DFT results

Hf3TiC2Se2 [#156] by r²SCAN → plasma frequency 2.80 eV, rms Fermi velocity 4.82 ×10⁵ m/s, resistivity times mean free path 34.6 ×10⁻¹⁶ Ω m², lowest plasma frequency 2.10 eV, highest plasma frequency 3.08 eV, resistivity times mean free path along best axis 28.0 ×10⁻¹⁶ Ω m²
NaIn2UCl6 [#146] by r2SCAN+U shifted to the HSE06 gap → calculated onset above band gap 0.14 eV, onset of direct absorption at 10 per μm 3.60 eV, direct absorption at 589 nm 0.00 per μm, efficiency of an ideal solar cell 0.5 μm thick by direct absorption 6.6 %
AgRu3O12 [R3c] by r²SCAN → mean spins with what they induce (Ru) 0.33 μB
La3MgCu2 [#123] by r²SCAN → wavelength (dip in reflectance) 560 nm, reflectance (dip in reflectance) 54 %
MgFeAlO4 [#74] by r2SCAN+U → field gradient Vzz (Al) -1.07 ×10²¹ V/m², field gradient's asymmetry (Al) 0.52, quadrupole coupling size (Al) 3.79 MHz, highest NQR line (Al) 1.08 MHz
GaRhTaO6 [#102] by r²SCAN → largest spin moment within a sphere 0.47 μB, best other order less best altermagnet -6.6 meV per magnetic atom
Ta2Nb10RuAu3 [#47] by r²SCAN → electrons per atom (filled shells, Ta 5d) 3.9, band centre from the Fermi level (filled shells, Ta 5d) -2.24 eV, electrons per atom (filled shells, Nb 4d) 4.3, band centre from the Fermi level (filled shells, Nb 4d) -2.15 eV, electrons per atom (filled shells, Ru 4d) 7.2, band centre from the Fermi level (filled shells, Ru 4d) -2.82 eV
C24H28B2N16O2Sr [#2] by r2SCAN+rVV10 → gap slope with pressure -147 meV/GPa, calculated gap slope with log volume 1.73 eV, calculated least direct gap slope with log volume 1.72 eV, hydrostatic bulk modulus 11.8 GPa
CrAu3 [#221] by r²SCAN → volume 17.1 Å³ per atom
PrPm5N6 [#12] by r²SCAN → mean Bader basin volume (Pr) 18.1 Å³, mean Bader basin volume (Pm) 17.0 Å³, mean Bader basin volume (N) 16.4 Å³
Sc2Ir3Ga [#164] by r²SCAN → resistivity times mean free path along worst axis 188 ×10⁻¹⁶ Ω m²
Li2AgRhF8 [#65] by r²SCAN → formation energy -2.12 eV per atom